Formula & Case & Functional & Remark & ΔE relative to AcBbA BcCaB stacking [meV per unit cell] \\
\hline
bilayer of α-In2Se3 (fourfold side down) on α-In2Se3 (fourfold side up) in AcBbA AbBcA stacking & anion sites in capitals, lowest plane first, at a biaxial strain of +1% & HSE06-D3(BJ) on r²SCAN+rVV10 geometries & not checked against measurements; a layer's own planes slip at some shifts, so it may keep its form only by symmetry; sensitive to the layer spacing, which this method didn't relax & 152.08 \\